{"formula": "AgInSn", "sg": "C2/m", "xc": "PET-OMat-S (machine-learned potential)", "remark": "doubtful: it relaxed to a cell whose proportions differ from the given one's by over 8%", "modulus of rigidity (Hill average) [GPa]": 4.65, "isotropic Young's modulus in the Voigt–Reuss–Hill (VRH) scheme [GPa]": 13.47, "Poisson's ratio νH in the Hill approximation": 0.447, "longitudinal acoustic velocity (polycrystalline average) [km s⁻¹]": 2.572, "shear sound speed (polycrystalline) [km s⁻¹]": 0.795, "elastic Debye temperature θD [K]": 91.41}
{"formula": "ordered Hg0.2Mg0.8O", "sg": "I4/mmm", "xc": "r2SCAN meta-GGA", "volume per atom [Å3/atom]": 10.8}